Calculated properties

r2SCAN on r2SCAN+rVV10 geometries run on uncovered (110) face of molybdenum, C atom (bonded to 3 H and C; one of 2 alike) of intact adsorbed SiH3(NEt2), surface concentration Γ = 0.89 nm⁻² (remark: at best metastable, as a reacted form is lower; the hole is probably overscreened in this small cell; a charge-transfer final state, so the main line may lie higher) finished: final-state Bader charge of C, including the core-hole charge = -1.10 e, increase in the adsorbate's Bader electron population with the core hole (an overestimate of the charge transfer) = 0.51
HSE06 ΔSCF on r2SCAN+rVV10 geometries run on amorphous Al2O3 with 7.2 OH per nm², C atom (in a molecule with no bond to the surface; bonded to 3 H and Hf; one of 2 alike) of intact adsorbed HfCp2Me2, coverage 0.90 per nm² (remark: its lab check passed, but had no case like this; one small patch, and a learned potential made the glass; the surface is metastable, as it has a lower form) finished: E_B(C 1s) (adsorbate-free surface E_vac = 0, calibrated to one experimental line) = 287.83 eV
r²SCAN run on elemental silicon, Sb–C defect pair (Sb_Si–C_Si), net magnetization 1 μB (q = 0), 0 μB (q = -1) (remark: one charge would lose its carrier to a band; this method missed its lab check) finished: ε(0/−) − E_v = 0.84 eV, E_c − ε(0/−) = -0.07 eV
LAK ΔSCF on r2SCAN geometries run on Ga-Zn-O in the amorphous phase (Ga:Zn at. ratio 2:1), Zn atom (neighbours O at 1.90, 1.94 and 1.99 Å; H at 1.73 Å; nearest metal Ga at 2.63 Å; 1.73 Å from the defect) at an O vacancy with one H 2.8 Å away (charge -1; as H on metal; the missing O was bonded to 2 Ga and 1 Zn; the metals nearest to the vacant site are Ga at 1.5 Å, Ga at 1.5 Å, Zn at 2.6 Å, Ga at 3.5 Å and Zn at 3.5 Å) (remark: not checked against measurements; a learned potential made the glass; metals trap two of the electrons; without the cell's charged background, about 0.2 eV higher per unit of positive charge) finished: ΔE_B(Zn 2p) with respect to the pristine-film Zn average = -0.46 eV
r2SCAN on r2SCAN+rVV10 geometries run on hydroxylated monoclinic ZrO2(-111) surface (4.5 bridging OH/nm²), O atom (in C9H17N2O3Zr; bonded to H and O; accepting an H bond from O, donating an H bond to O) of the adsorbed product of the step O-Zr(C5H5)(NMe2)2* + O3 → O-Zr(C5H5)(NMe2)(NMeCH2-OOOH)* (earlier: ZrCp(NMe2)3 binds at O-H and loses NMe2 as HNMe2), surface concentration Γ = 0.75 nm⁻² (remark: the product may have lower forms) finished: ground-state Bader charge of O = -0.65 e
r²SCAN run on amorphous In-Zn oxide (In:Zn = 5:1), O atom (bonded to 2 In and 1 Zn; 2.92 Å from the defect) at an O vacancy holding two H (charge 0; as two H on metals; the missing O was bonded to 2 In and 1 Zn; nearest metals Zn at 1.9 Å, In at 2.2 Å, In at 2.4 Å, Zn at 3.2 Å and In at 3.4 Å) (remark: not checked against measurements; a learned potential made the glass; the structure isn't a minimum in HSE06; with the core hole its sign may differ) finished: ΔE_B(O 1s, initial state) with respect to the pristine-film O average = -0.24 eV, defect-induced initial-state shift in the O 1s binding energy of the same atom = -0.05 eV
r2SCAN with half a core hole run on InGaZnO4 (amorphous, quench rate = 3 K/ps), O atom (neighbours Ga at 1.79 Å (which has 4 O), Zn at 1.90 Å (4 O), In at 2.15 Å (6 O)), no defects, quench #5, broadening = 1 eV, energy calibrated to expt. ZnO peak (remark: not checked against measurements; a learned potential made the glass) finished: oxygen K-edge photoabsorption cross section at peak 1 of 2 = 1.08 Mb, peak absorption cross section at the oxygen K edge (2nd peak out of 2) = 1.28 Mb
RPBE on r2SCAN geometries run on tungsten silicide in I4/mmm, no. 139, W-site Os, chemical potentials bounded by the elemental phases or spontaneous vacancy formation, competing compounds not considered (remark: not checked against measurements; may not be converged with the cell's size) finished: solution energy of Os under W-rich conditions, relative to bulk Os = 0.78 eV, solution energy of Os under Si-rich conditions, relative to bulk Os = -0.13 eV
rev-vdW-DF2 run on the transition state for diffusion of F into the Si-terminated TaSi2(10-12) surface, the most weakly bound atom of an adsorbed layer of 4.9 F atoms/nm² (5 per cell), with the others left on the surface, between its most stable site up to 2.15 Å deep and that 2.15 to 4.3 Å deep (remark: the saddle leads to a state with a displaced host atom) finished: maximum host-atom displacement induced by all F atoms in the cell = 2.45 angstrom, substrate distortion energy E_dist per cell from all fluorine atoms combined = 3.94 eV
HSE06 ΔSCF on r2SCAN+rVV10 geometries run on hydroxylated α-cristobalite SiO2(101) (single silanols, 4.9 OH/nm²), C atom (in C8H19HfN2O2; bonded to 3 H and C; C-C 1.53 Å; one of 2 alike) of the adsorbed product of the step O-Hf(NEtMe)3* + AcOH → O-Hf(NEtMe)2(OAc)* + HNEtMe (earlier: Hf(NEtMe)4 binds at O-H and loses NEtMe as HNEtMe), surface concentration Γ = 0.61 nm⁻² (remark: its lab check passed, but had no case like this; the product may have lower forms) finished: E_B(C 1s) (adsorbate-free surface E_vac = 0, calibrated to one experimental line) = 289.69 eV
HSE06 run on Si2N2O in Cmc21, Al on Si's site next to B on Si's site, charge +1, spin 3/2, about C1 symmetry, nucleus: Si with 1 O at 1.60 Å and 3 N at 1.70 to 1.77 Å, 3.45 Å from the atom with the most spin (remark: the isotropic part lacks core polarization) finished: ²⁹Si A-tensor principal component of least magnitude = 8.66 MHz, middle principal silicon-29 HFC value by magnitude = 8.93 MHz, largest-magnitude principal value of the ²⁹Si hyperfine tensor = 9.41 MHz
HSE06 ΔSCF run on SiO2 on Si(110), Si atom (bonded to 1 O at 1.66 Å and 3 Si at 2.32 to 2.35 Å; 4.9 Å from the defect's centre; 1.1 Å into the Si from the interface) at interstitial H (charge -1; 0.3 Å into the Si from the interface) in a stack (remark: atoms' shifts narrowly missed their lab check; one small model of the interface; the frozen core made Si's shifts 12% too large in test molecules) finished: ΔBE (Si 2p, same atom, with defect minus without) = -0.29 eV
LAK on r2SCAN geometries run on In-Ga-O in the amorphous phase (In:Ga at. ratio 1:1), In atom (with a share of the trapped electrons; neighbours O at 2.14, 2.23 and 2.24 Å; nearest metal In at 2.93 Å; 2.0 Å from the defect) at an O vacancy with one H 3.7 Å away (charge -1; as H on metal; the missing O was bonded to 1 In and 2 Ga; the metals nearest to the vacant site are In at 1.5 Å, In at 2.0 Å, In at 2.4 Å, In at 3.3 Å and Ga at 3.3 Å) (remark: such values missed their lab check, which had only other elements; a learned potential made the glass; it may ionize in a larger cell; metals trap two of the electrons, and in HSE06 such forms are almost never as stable as charge +1) finished: ¹¹⁵In C_Q = -275 MHz, EFG tensor asymmetry = 0.23
PBEsol on r2SCAN geometries run on AlSc in Pm-3m, no. 221, niobium impurity atoms dissolved, chemical potentials bounded by the elemental phases or spontaneous vacancy formation, competing compounds not considered (remark: the same calculation in r2SCAN missed its lab check; this route is in doubt) finished: equilibrium activation energy for diffusion by the Sc vacancy mechanism, relative to its most stable site (Sc-rich limit) = 4.60 eV, activation energy for Al-vacancy-mediated diffusion at equilibrium under Sc-rich conditions, referenced to the most stable site = 3.48 eV, activation energy for Sc-vacancy-mediated diffusion at equilibrium under Al-rich conditions, referenced to the most stable site = 2.03 eV, equilibrium activation energy for diffusion by the Al vacancy mechanism, relative to its most stable site (Al-rich limit) = 4.64 eV
LDA on r2SCAN+rVV10 geometries run on ferroelectric Pca2_1 HfO2(001) film sandwiched between Cr(110) electrodes under short-circuit conditions, t = 8 cation planes, Cr (bcc) strained to film, abrupt, single-domain, P relative to Fm-3m fluorite (remark: the same calculation in HSE06 missed its lab check; the electrode is strained by up to 5.4%; sensitive to spin) finished: electron Schottky barrier height with polarization pointing away from the interface = 1.33 eV, electron SBH at the interface on the head side of the polarization vector = 1.49 eV, hole injection barrier at the electrode from which the polarization points away = 2.97 eV, p-type Schottky barrier with polarisation pointing towards the interface = 2.81 eV
HSE06 run on aluminium nitride, Hf–B defect pair (Hf_Al–B_Al), charge-state-specific ground-state geometry (remark: not checked against measurements) finished: formation enthalpy change ΔH_f of the defect (q = +1, E_F = E_VBM) at -1.5% hydrostatic volumetric strain = -51 meV, formation enthalpy change ΔH_f of the defect (q = +1, E_F = E_VBM) at +1.5% hydrostatic volumetric strain = 50 meV, ΔE_form (-2% biaxial strain, (001) plane, q = +1, E_F at VBM) = -186 meV, ΔE_form (+2% biaxial strain, (001) plane, q = +1, E_F at VBM) = 152 meV, change in defect formation energy at -1% strain under uniaxial stress along [100] for charge state +1, most favorable orientation, Fermi level at the VBM = -44 meV, change in defect formation energy at +1% strain under uniaxial stress along [100] for charge state +1, most favorable orientation, Fermi level at the VBM = 18 meV
LAK on r2SCAN geometries run on BAs (F-43m) with Te on 1.56% of the As sites (5.7×10²⁰ cm⁻³), periodic array of neutral dopants, at the undoped r2SCAN lattice, no spin-orbit coupling (remark: not checked against measurements) finished: energy of the lowest split conduction-band-edge level in the doped crystal relative to the undoped edge = -0.073 eV, spectral weight of the lowest level of the split conduction band edge = 81 %, doping-induced shift of the second-lowest level of the split conduction band edge = -0.012 eV, spectral weight of the second-lowest level formed by splitting of the conduction band edge E_c = 18 %
r2SCAN+rVV10 run on SrTiO3 (amorphous), reaction Sr-O + H2 → Sr-H + H-O of one molecule with one Sr-O bond, at a representative 2.59 Å Sr–O bond, with the attacked Sr coordinated by 7 O, and the leaving O by 1 Ti and 3 Sr at 89°, 97° and 110° to that bond (remark: a learned potential made the glass; other bonds change too; reducing the cations instead may be far more favourable; the attacked bond doesn't fully break) finished: zero-point vibrational energy (ZPVE) correction to the saddle-point energy relative to the free molecule and the gas-free glass = 0.09 eV, zero-point vibrational energy correction to the reaction energy (isolated molecule and bare glass as reactants) = 0.22 eV
r2SCAN+rVV10 on rev-vdW-DF2 geometries run on bare Cu(111), ordered monolayer of the phosphonic acid C10H6F17O3P (R-PO(OH)2 → RPO3H* + ½ H2, R = 1H,1H,2H,2H-perfluorodecyl), 2.6 molecules per nm², 1 per cell (remark: this kind of calculation missed its lab check; such changes were mostly too negative) finished: coating-induced work function change = -0.23 eV
rev-vdW-DF2 on r2SCAN+rVV10 geometries run on amorphous GeS2, reaction Ge-S + H2 → Ge-H + H-S of one molecule with one Ge-S bond, at one 2.25 Å bond picked for a low transition state, with the attacked Ge bonded to 4 S, and the leaving S to 2 Ge at an angle of 104° to the bond (remark: not checked against measurements; a learned potential made the glass; other bonds change too; the molecule is no longer intact at the start; includes a lasting rearrangement of the glass) finished: energy of the unreacted molecule adjacent to the bond vs. the isolated molecule and guest-free glass = -0.21 eV
ωB97X-D3(BJ) run on homogeneous gas reaction in which IrH(PF3)3 oxidatively adds NH3 to afford IrH2(NH2)(PF3)3 (remark: a species has a lower, rearranged form; the path may end in a higher isomer of the product; a species is a high-lying triplet, not what would really form) finished: Hirshfeld partial charge on Ir in the reaction product = -0.09 e
HSE06+D3(BJ)//r2SCAN+rVV10 run on single Na atom adsorbed on monolayer MoSe2 (remark: the same calculation in r2SCAN+rVV10 missed its lab check on metal adatoms) finished: atomic adsorption energy with respect to the isolated atom (negative means binding) = -1.311 eV
HSE06 run on defect complex of an oxygen vacancy and an added hydrogen atom near the a-ZrO2/a-Al2O3 heterointerface, 5.2 Å into the a-Al2O3 from interface 1 (remark: one site in one model) finished: net spin polarization N↑ − N↓ in charge state +1 = 0.00 μ_B, d_min of the H atom (bond to Al, q = +1) = 1.632 angstrom, net atomic charge on the H atom from IAO population analysis, charge state +1 = -0.22 e
PBEsol on r2SCAN geometries run on Ti-site Pd in amorphous Ti47N33O20, site-averaged (remark: not checked against measurements; a learned potential made the glass) finished: E_sub with μ_Pd and μ_Ti set to the bulk elements = 3.57 eV
LAK with a full core hole on r2SCAN geometries run on amorphous mixed oxide of indium, gallium and zinc in the atomic proportions 1:1:2, O atom (neighbours Zn at 1.90 Å (which has 4 O), Zn at 2.04 Å (4 O), In at 2.14 Å (5 O), In at 2.39 Å (6 O)), no defects, quench #8, broadening = 1 eV, energy calibrated to expt. ZnO peak (remark: such values missed their lab check; a learned potential made the glass) finished: O K-edge absorption threshold (taken at a cross-section of 0.25 Mb) = 531.58 eV, center of mass of the O K-edge XAS spectrum between 528 and 548 eV = 538.35 eV, location of the 1st of 4 maxima in the O K-edge absorption cross-section = 533.5 eV, O K-edge absorption peak energy (2nd of 4 peaks) = 537.0 eV, energy of the 3rd of 4 absorption maxima at the oxygen K edge = 539.6 eV, energy of the 4th of 4 peaks in the oxygen K-edge X-ray absorption spectrum = 541.8 eV
HSE06 on r2SCAN geometries run on amorphous In-Ga oxide (In:Ga = 1:2), O atom (bonded to 1 In and 2 Ga; 3.84 Å from the defect) at an O vacancy holding one H (charge +1; as H on metal; the missing O was bonded to 1 In and 2 Ga; nearest metals Ga at 1.8 Å, Ga at 1.9 Å, In at 2.1 Å, Ga at 3.0 Å and Ga at 3.3 Å) (remark: such values missed their lab check; a learned potential made the glass) finished: C_Q(¹⁷O) = 5.56 MHz
r²SCAN run on wurtzite GaN in P63mc, Be on Ga's site next to Si on Ga's site, charge 0, atom: Si with 4 N at 1.75 to 1.81 Å, part of the defect finished: ground-state Bader charge of Si = 3.03 e
r²SCAN run on cubic boron monoarsenide in F-43m, no. 216, Pt interstitial defect (remark: the spin is unsure; a lower state may be missing) finished: unpaired electron count at charge +2 = 0.0, unpaired electron count at charge +1 = 1, unpaired electron count at charge 0 = 0.0, m_loc(Pt), q = +1, PAW-sphere projection = 0.11 μ_B
HSE06 ΔSCF on r2SCAN+rVV10 geometries run on bare monoclinic HfO2(-111), surface Hf atom (bonded to 6 O, and to N of the adsorbate; 1.4 Å below the adsorbate-free surface's top heavy atom; one of 2 alike) beside intact adsorbed benzotriazole, coverage 0.76 per nm² (remark: its lab check passed, but had no case like this; at best metastable, as a reacted form is lower; less sure for a transition metal in a compound) finished: ΔBE(Hf 4f7/2) vs. the substrate peak = 0.14 eV
r2SCAN+rVV10 on rescaled r2SCAN geometries run on iridium monosilicide in Pnma, no. 62, Br bound to the Ir vacancy, Br adjacent to 6 Si and 1 Ir (remark: not checked against measurements; the lowest interstitial has a host atom off its site, which may take a high barrier to reach; the small cell strains the interstitial, raising its energy) finished: binding energy E_b between the vacancy and the Br interstitial (zero-point vibrations omitted, positive if binding is favourable) = 3.51 eV, E_b(Br–vacancy) for interstitial Br (positive = bound, incl. r²SCAN ZPE) = 3.50 eV
rev-vdW-DF2//r2SCAN+rVV10 run on clean anatase TiO2 (001) slab, etch step *TiCl3 + HCl(g) → *TiCl3-Cl + H (on 1 Cl) (HCl splitting its H-Cl bond; once the site has reacted with 3 HCl), 1.28 nm² surface cell (remark: not checked against measurements; a barrierless path may exist; a higher saddle may lie on the way; the saddle covers only a later part of the step; the surface is metastable, as it has a lower form) finished: intrinsic activation energy (relative to the adsorbed reactant) = 0.06 eV, transition-state energy relative to the separated reactants = -0.29 eV, E_a,overall (largest rise from any state to a later one) = 0.06 eV
PBEsol ΔSCF on r2SCAN+rVV10 geometries run on clean Ge(100)-p(2×2) surface with asymmetric dimers, C atom (in C4H10AlO; bonded to 3 H and C; one of 2 alike) of the adsorbed product of the step AlMe2(OiPr) → AlMe(OiPr)* + Me*, surface concentration Γ = 0.78 nm⁻² (remark: not checked against measurements; the product may have lower forms) finished: C 1s CLS (zero at C attached to 3 H and C in gas-phase Me2AlOiPr) = -0.45 eV